{"compound": "bixbyite In2O3", "space_group": "Ia-3", "system": "Tc on In's site, charge +1, spin 3/2, on the In site with 6 O at a mean 2.18 Å, about S6 symmetry, nucleus: In with 6 O at 2.12 to 2.27 Å, 3.35 Å from the atom with the most spin, mean of 6 alike", "method": "DD-PBE0 on HSE06 geometries", "remark": "the isotropic part lacks core polarization", "isotropic ¹¹⁵In hyperfine coupling a [MHz]": 64.1, "axial ¹¹⁵In hyperfine coupling b (A∥ = a + 2b) [MHz]": 1.99}
{"compound": "cubic indium monophosphide", "space_group": "F-43m", "system": "Au at the In position, charge +1, spin 3/2, about Td symmetry, nucleus: In with 4 P at 2.56 Å, 7.24 Å from the atom with the most spin, mean of 12 alike", "method": "PBEsol on HSE06 geometries", "remark": "the ground state is unsure; a mean over unlike nuclei or directions; not a gapped ground state in this method; the isotropic part lacks core polarization", "isotropic ¹¹⁵In hyperfine coupling a [MHz]": -0.58, "axial ¹¹⁵In hyperfine coupling b (A∥ = a + 2b) [MHz]": 0.63}